Calculated properties

| crystal | case | method | remark | result |
|---|---|---|---|---|
| bare Cu(111) surface | reaction Ru(EtCp)2 → C14H17Ru* + H* (by C-H scission; Ru(EtCp)2 = bis(ethylcyclopentadienyl)ruthenium) at a full inhibitor layer of thiophene (bound by thiophene → C4H3S* + ½ H2; 4.7 per nm²), cell footprint 1.48 nm², gas pressure set to 10 Pa | transition-state theory on r2SCAN+rVV10 | not checked against measurements; a higher saddle may lie on the way; an unconfirmed saddle; assumes that the H is carried off; the inhibitors move aside, over an unknown barrier; with estimated vibrations | log10(r_net / s⁻¹) per site at 150 °C, competing reactions neglected -23.9; log10(r_net / s⁻¹) per site at 250 °C, competing reactions neglected -19.4; log10(r_net / s⁻¹) per site at 350 °C, competing reactions neglected -16.4 |
| amorphous HfO2 with 6.7 OH/nm² | reaction C6H6O3P* + H* → C6H6 + HO3P* at a full inhibitor layer of phenylphosphonic acid (bound by PhPO3H2 + OH* → PC6H5O3* + H* + H2O; 3.3 per nm²), slab cell with a surface area of 1.19 nm² | transition-state theory on rev-vdW-DF2//r2SCAN+rVV10 | r2SCAN+rVV10 missed its lab check on layers' densities and losses; one patch of a glass that a learned potential made; other bonds change too; the loss may only thin the layer | log10(r_net / s⁻¹) per site at 150 °C, competing reactions neglected -14.1; log10(r_net / s⁻¹) per site at 250 °C, competing reactions neglected -8.9; log10(r_net / s⁻¹) per site at 350 °C, competing reactions neglected -5.3; log10(r_net / s⁻¹) per site at 450 °C, competing reactions neglected -2.8 |
| clean (100)-oriented TiN surface | reaction [CH3O3S]* + MoCl5 → Cl* + [CH3O3S]MoCl4* at a full inhibitor layer of methanesulfonic acid (bound by MeSO3H → CH3SO3* + ½ H2; 5.6 per nm²), cell footprint 1.78 nm², gas pressure set to 10 Pa | transition-state theory on rev-vdW-DF2//r2SCAN+rVV10 | not checked against measurements; from a constrained structure, not a true saddle; the adsorbed precursor is ionized, so this holds only at about one per cell; the final products' energy is unknown; with estimated vibrations | log10(r_net / s⁻¹) per site at 250 °C, competing reactions neglected -40.5; log10(r_net / s⁻¹) per site at 400 °C, competing reactions neglected -32.0; log10(r_net / s⁻¹) per site at 550 °C, competing reactions neglected -26.5 |
| bare W(110) surface | reaction WF6 → WF5* + F* at a full inhibitor layer of aniline (bound by aniline → C6H6N* + ½ H2; 2.7 per nm²), less one molecule per cell,, cell footprint 1.48 nm², gas pressure set to 10 Pa | transition-state theory on rev-vdW-DF2//r2SCAN+rVV10 | not checked against measurements; the product can fall back, so it assumes a further step that takes 1 s; with estimated vibrations | log10(r_net / s⁻¹) per site at 250 °C, competing reactions neglected 0.7; log10(r_net / s⁻¹) per site at 400 °C, competing reactions neglected 0.8; log10(r_net / s⁻¹) per site at 550 °C, competing reactions neglected 0.9 |
| (2×2)-O/Ru(0001) with 1/4 ML of O at hcp sites | reaction Ru(EtCp)2 → C14H17Ru* + H* (by C-H scission, with the H going to the surface's O; Ru(EtCp)2 = bis(ethylcyclopentadienyl)ruthenium) at a full inhibitor layer of (dimethylamino)trimethylsilane (bound by SiMe3(NMe2) → SiC3H9* + C2H6N*; 1.1 per nm²), cell footprint 1.76 nm², gas pressure set to 10 Pa | transition-state theory on r2SCAN+rVV10 | not checked against measurements; from a constrained structure, not a true saddle; the inhibitors move aside, over an unknown barrier; the product can fall back, so it assumes a further step that takes 1 s; with estimated vibrations | log10(r_net / s⁻¹) per site at 150 °C, competing reactions neglected -21.4; log10(r_net / s⁻¹) per site at 250 °C, competing reactions neglected -20.0; log10(r_net / s⁻¹) per site at 350 °C, competing reactions neglected -19.1 |
| amorphous SiO2 with 4.1 OH per nm² | reaction O-H* + AlH3(NMe3) → O-AlH2(NMe3)* + H2 (AlH3(NMe3) = trihydrido(trimethylamine)aluminium) at a full inhibitor layer of (dimethylamino)trimethylsilane (bound by SiMe3(NMe2) + H* → SiC3H9* + C2H7N; 2.8 per nm²), less one molecule per cell,, 1.45 nm² cell, gas at 10 Pa | transition-state theory on r2SCAN+rVV10 | not checked against measurements; one patch of a glass that a learned potential made; the slab has a lower form; with estimated vibrations | log10(r_net / s⁻¹) per site at 150 °C, competing reactions neglected -2.6; log10(r_net / s⁻¹) per site at 250 °C, competing reactions neglected -2.3; log10(r_net / s⁻¹) per site at 350 °C, competing reactions neglected -2.1 |
| OH-terminated wz-CoO(0001), 5.7 bridge-bonded OH per nm², a model for cobalt's native oxide | reaction O-H* + Ru(tmm)(CO)3 → O-Ru(CO)3(tmm·H)* (Ru(tmm)(CO)3 = tricarbonyl(trimethylenemethane)ruthenium) at a full inhibitor layer of 3-hexyne (bound by hexyne + H* → C6H11*; 2.8 per nm²), cell footprint 1.40 nm², gas pressure set to 10 Pa | transition-state theory on HSE06-D3(BJ)//r2SCAN+rVV10 | not checked against measurements; from a constrained structure, not a true saddle; the final products' energy is unknown; with estimated vibrations | log10(r_net / s⁻¹) per site at 150 °C, competing reactions neglected -41.7; log10(r_net / s⁻¹) per site at 250 °C, competing reactions neglected -33.9; log10(r_net / s⁻¹) per site at 350 °C, competing reactions neglected -28.5 |
| Si(100)-(2×1) surface with one NH2 and one H per dimer and all NH2 groups aligned on one side of the row | reaction N-H* + RuO4 → N-RuO3(OH)*, cell footprint 1.18 nm², gas pressure set to 10 Pa | transition-state theory on rev-vdW-DF2//r2SCAN+rVV10 | this method missed its lab check on sticking probabilities; a lower, reacted state exists; an electron probably moves on adsorption; the product can fall back, so it assumes a further step that takes 1 s; with estimated vibrations | log10(r_net / s⁻¹) per site at 150 °C, competing reactions neglected -18.4; log10(r_net / s⁻¹) per site at 250 °C, competing reactions neglected -17.5; log10(r_net / s⁻¹) per site at 350 °C, competing reactions neglected -16.8; log10(r_net / s⁻¹) per site at 450 °C, competing reactions neglected -16.3 |
| amorphous Al2O3 with 7.2 OH per nm², carrying the product of O-H* + MoOF4 → O-MoOF3* + HF | reaction MoOF3* + H2 → MoHOF2* + HF, 1.11 nm² cell, gas at 10 Pa | transition-state theory on rev-vdW-DF2//r2SCAN+rVV10 | not checked against measurements; a lower path may exist; one patch of a glass that a learned potential made; the slab has a lower form | log10(r_net / s⁻¹) per site at 150 °C, competing reactions neglected -13.2; log10(r_net / s⁻¹) per site at 250 °C, competing reactions neglected -10.2; log10(r_net / s⁻¹) per site at 350 °C, competing reactions neglected -8.2; log10(r_net / s⁻¹) per site at 450 °C, competing reactions neglected -6.7 |
| 0.50 ML O/Mo(110) in the (2×1) phase (3-fold hollow sites) | reaction [C4H9S]* + Ru(tmm)(CO)3 → [C4H9S]Ru(tmm)(CO)2* + CO (Ru(tmm)(CO)3 = tricarbonyl(trimethylenemethane)ruthenium) at a full inhibitor layer of butanethiol (bound by BuSH → C4H9S* + ½ H2; 5.0 per nm²), less one molecule per cell,, cell footprint 1.82 nm², gas pressure set to 10 Pa | transition-state theory on rev-vdW-DF2//r2SCAN+rVV10 | not checked against measurements; a higher saddle may lie on the way; an unconfirmed saddle; the reference layer relaxed to a lower form; with estimated vibrations | log10(r_net / s⁻¹) per site at 150 °C, competing reactions neglected -25.0; log10(r_net / s⁻¹) per site at 250 °C, competing reactions neglected -20.5; log10(r_net / s⁻¹) per site at 350 °C, competing reactions neglected -17.4 |
| bare Co(0001) | reaction Ru(EtCp)2 → C14H17Ru* + H* (by C-H scission; Ru(EtCp)2 = bis(ethylcyclopentadienyl)ruthenium) at a full inhibitor layer of trimethoxy(propyl)silane (bound by Si(nPr)(OMe)3 → SiC6H15O3* + ½ H2; 1.4 per nm²), 1.47 nm² cell, gas at 10 Pa | transition-state theory on r2SCAN+rVV10 | not checked against measurements; an unconfirmed saddle; assumes that the H is carried off; the inhibitors move aside, over an unknown barrier; with estimated vibrations | log10(r_net / s⁻¹) per site at 150 °C, competing reactions neglected -1.5; log10(r_net / s⁻¹) per site at 250 °C, competing reactions neglected -1.5; log10(r_net / s⁻¹) per site at 350 °C, competing reactions neglected -1.4 |